{"compound": "cubic double perovskite Ba2BiO6Y", "method": "r2SCAN", "elastic constant C11 [GPa]": 255, "elastic constant C12 [GPa]": 65.0, "elastic constant C44 [GPa]": 65.1}
{"compound": "Cu4NbPt", "space_group": "F-43m, No. 216", "method": "r2SCAN", "E_form [eV/atom]": -0.19}
{"compound": "BNiPt3", "space_group": "R-3m, No. 166", "method": "r2SCAN", "calculated band-gap energy [eV]": 0.00}
{"compound": "Ag14AuCu", "space_group": "Amm2, No. 38", "method": "r2SCAN", "number of electrons in occupied 3d states per Cu atom": 9.8, "mean energy of the filled copper 3d states measured from the Fermi level [eV]": -2.25, "number of electrons in occupied 4d states per Ag atom": 9.9, "mean energy of the filled silver 4d states measured from the Fermi level [eV]": -4.75, "number of electrons in occupied 5d states per Au atom": 9.8, "mean energy of the filled gold 5d states measured from the Fermi level [eV]": -4.36}
{"compound": "CoPtSn4", "space_group": "P4/mmm", "method": "r2SCAN", "unscreened Drude plasma energy [eV]": 4.84, "lowest of the three principal unscreened plasma energies [eV]": 4.33, "energy of the lowest-lying plasmon [eV]": 14.83, "solar absorptivity of the opaque material [%]": 42, "daylight transmittance of a 10 nm film [%]": 18, "spectral width of the hyperbolic regime [eV]": 0.00}
{"compound": "B2Rh2Sr", "space_group": "Fddd, No. 70", "method": "r2SCAN", "real permittivity ε′ at 633 nm": 9.9, "dielectric loss factor ε″ at 633 nm wavelength": 17}
{"compound": "(C4H8N10)Cl2·2H2O", "space_group": "P-1, No. 2", "method": "r2SCAN+rVV10", "B_0 [GPa]": 19}
{"compound": "NdCrS3", "space_group": "Pnma", "method": "r2SCAN", "total moment (4f moments not included) [μB per formula unit]": 0.00}
{"compound": "Y2TaPt4Si3", "space_group": "P-4m2", "method": "r2SCAN", "average interband contribution to Im(ε) in the 800–2500 nm range": 22}
{"compound": "Ga4IrSc", "space_group": "Cmcm, No. 63", "method": "r2SCAN", "number of electrons in occupied 3d states per Sc atom": 1.8, "mean energy of the filled scandium 3d states measured from the Fermi level [eV]": -2.14, "number of electrons in occupied 5d states per Ir atom": 8.1, "mean energy of the filled iridium 5d states measured from the Fermi level [eV]": -3.17, "number of electrons in occupied 4s states per Ga atom": 1.1, "mean energy of the filled gallium 4s states measured from the Fermi level [eV]": -6.68}
{"compound": "FeRh4SnZn2", "space_group": "P4/mmm, No. 123", "method": "r2SCAN", "DOS at E_F with SOC [per eV per atom]": 0.19}
{"compound": "Hf3CoIn", "space_group": "P21/m", "method": "r2SCAN", "real permittivity ε′ at 633 nm": 2.7, "dielectric loss factor ε″ at 633 nm wavelength": 21}
{"compound": "GeMn3Pd12", "space_group": "P4/mmm, No. 123", "method": "r2SCAN", "ρλ along the worst axis [×10⁻¹⁶ Ω m²]": 14.0, "spin polarisation of the current [%]": 6}
{"compound": "BaO7Sc2Sm2", "space_group": "P4_2/mnm, No. 136", "method": "r2SCAN", "elastic constant C11 [GPa]": 251, "elastic constant C12 [GPa]": 88.8, "elastic constant C13 [GPa]": 105, "elastic constant C33 [GPa]": 240, "elastic constant C44 [GPa]": 81.8, "elastic constant C66 [GPa]": 82.5}
{"compound": "C16H14OS", "space_group": "Pc, No. 7", "method": "r2SCAN+rVV10", "energy separation ΔE to the next valence band [eV]": 0.00}
{"compound": "CoO7P2Zn", "space_group": "P2_1/c, No. 14", "method": "HSE06", "calculated lowest direct bandgap [eV]": 4.91}